Computed values

crystal	case	method	remark	integral formation energy per adsorbate at 11.9 nm⁻², Al(s)/CH₄(g)/H₂(g) references [eV]	integral formation energy per adsorbate at 13.0 nm⁻², Al(s)/CH₄(g)/H₂(g) references [eV]
surface-bound Al(CH₃) on the (101̄1) facet of ruthenium	0.93 nm² cell	rev-vdW-DF2	not checked against measurements; at best metastable in rev-vdW-DF2; a forced packing, past saturation	-0.63	-0.36